First-principles data

We ran TASK on an extra hydrogen atom in an interstitial position near the boundary between HfO2 (amorphous) and WS2 (monolayer) (4.3 Å into the amorphous HfO2 from interface 1, bonded to 1 Hf + 1 O at charge +1, bonded to 2 Hf at charge -1) (remark: one site in one model; shallow levels aren't counted) and found that its stable charge state across the band gap of monolayer WS2 is 1 e.